Simulation summary

TaTiCN (P4/mmm) (+5.4% shear strain between [001] and [100]) was studied in DFT-r2SCAN, where its mean nearest-neighbour (NN) spacing equals 2.179 angstrom, its shortest C–neighbor distance in the first coordination shell equals 2.179 angstrom and its longest C bond length in the first coordination shell equals 2.189 angstrom.

rhombohedral Al2AsBi (No. 160) (lattice parameters set to Al2SbBi values) was studied in DFT (LDA), where its mean nearest-neighbour (NN) spacing equals 2.614 angstrom and its mean distance between the arsenic site and the 4 closest atoms equals 2.619 angstrom.

Within DFT-PBEsol, cubic K2AgGaCl6 (No. 225) ((111)-plane biaxial strain: -1.5%, cell clamped out of plane) is found to have a mean nearest-neighbour (NN) spacing of 2.606 angstrom, a shortest Cl–neighbor distance in the first coordination shell of 2.361 angstrom and a longest Cl bond length in the first coordination shell of 2.579 angstrom.

Within DFT (LDA), monoclinic Hg3Zn5S8 (No. 6) (+3% [010] uniaxial strain, lateral dimensions fixed) is found to have a mean nearest-neighbour (NN) spacing of 2.353 angstrom, a shortest Hg–neighbor distance in the first coordination shell of 2.507 angstrom and a longest Hg bond length in the first coordination shell of 2.534 angstrom.

Within DFT-r2SCAN, a sheet of GeSe2 (+3.2% biaxial strain in its plane) is found to have a mean nearest-neighbour (NN) spacing of 2.598 angstrom, a thickness d from the bottommost to the topmost atom of 2.924 angstrom, a shortest Se–neighbor distance in the first coordination shell of 2.598 angstrom and a longest Se bond length in the first coordination shell of 2.598 angstrom.

LiAg2 (P2/m) (+1.5% uniaxial strain along [010], other dimensions held) was studied in DFT (LDA), where its mean nearest-neighbour (NN) spacing equals 2.677 angstrom, its shortest Li–neighbor distance in the first coordination shell equals 2.651 angstrom and its longest Li bond length in the first coordination shell equals 3.113 angstrom.

orthorhombic ZrTiN2I2 (No. 25) (-2.4% [100] uniaxial strain, lateral dimensions fixed) was studied in PBE+D3(BJ), where its mean nearest-neighbour (NN) spacing equals 2.322 angstrom, its shortest I–neighbor distance in the first coordination shell equals 2.805 angstrom and its longest I bond length in the first coordination shell equals 3.176 angstrom.

cubic BaSnO3 (+1% [001] uniaxial strain, lateral dimensions fixed) was studied in DFT-r2SCAN, where its mean nearest-neighbour (NN) spacing equals 2.243 angstrom, its shortest O–neighbor distance in the first coordination shell equals 2.068 angstrom and its longest O bond length in the first coordination shell equals 2.088 angstrom.

orthorhombic Ca3SiO (No. 74) ((001)-plane biaxial strain: +2%, cell clamped out of plane) was studied in DFT-PBE, where its mean nearest-neighbour (NN) spacing equals 2.541 angstrom, its shortest Ca–neighbor distance in the first coordination shell equals 2.401 angstrom and its longest Ca bond length in the first coordination shell equals 2.428 angstrom.

Within DFT-PBEsol, Ga2S3 (R-3c) (on the lattice of In2S3) is found to have a mean nearest-neighbour (NN) spacing of 2.607 angstrom and a mean distance between the gallium site and the 6 closest atoms of 2.613 angstrom.

Within DFT-PBEsol, tetragonal Zn2GeO4 (No. 122) (lattice parameters set to Zn2SiO4 values) is found to have a mean nearest-neighbour (NN) spacing of 1.810 angstrom and a mean distance between the germanium site and the 4 closest atoms of 1.759 angstrom.

cubic Mo6PtAl (No. 200) (+2% [001] uniaxial strain, lateral dimensions fixed) was studied in DFT-PBEsol, where its mean nearest-neighbour (NN) spacing equals 2.526 angstrom, its shortest Mo–neighbor distance in the first coordination shell equals 2.424 angstrom and its longest Mo bond length in the first coordination shell equals 3.070 angstrom.

tetragonal NaSbO2 (No. 99) (ε_biax = -2% in the (110) plane) was studied in DFT-PBEsol, where its mean nearest-neighbour (NN) spacing equals 2.131 angstrom, its shortest Sb–neighbor distance in the first coordination shell equals 2.081 angstrom and its longest Sb bond length in the first coordination shell equals 2.081 angstrom.

A nanosheet of ZrTiSe4 was studied in DFT-PBEsol, where its mean nearest-neighbour (NN) spacing equals 2.575 angstrom, its thickness d from the bottommost to the topmost atom equals 3.184 angstrom, its length of lattice vector a equals 3.605 angstrom, its unit-cell parameter b equals 6.248 angstrom and its mean distance between the zirconium site and the 6 closest atoms equals 2.653 angstrom.

monoclinic PtPdTe2Se2 (No. 6) (+2.4% [010] uniaxial strain, lateral dimensions fixed) was studied in DFT-PBEsol, where its mean nearest-neighbour (NN) spacing equals 2.599 angstrom, its shortest Pd–neighbor distance in the first coordination shell equals 2.589 angstrom and its longest Pd bond length in the first coordination shell equals 2.680 angstrom.

Within DFT-PBEsol, NbO2 (P42/mnm) (on the lattice of TiO2) is found to have a mean nearest-neighbour (NN) spacing of 1.922 angstrom and a mean distance between the niobium site and the 6 closest atoms of 1.961 angstrom.